| compound | space group | theory | result |
|---|---|---|---|
| Pb2ZrTiO6 | I4mm | HSE06 hybrid DFT | theoretical direct band gap 3.87 eV; theoretical Eg^SOC 3.12 eV |
| K4Na14Ba9O18 | P-3m1 | HSE06 hybrid DFT | theoretical direct band gap 4.08 eV |
| AlSbO3 | R-3 | HSE06 hybrid DFT | theoretical direct band gap 4.74 eV |
| Ce2Mo3O12 | P-421m | HSE06 hybrid DFT | theoretical direct band gap 2.70 eV; theoretical Eg^SOC 2.66 eV |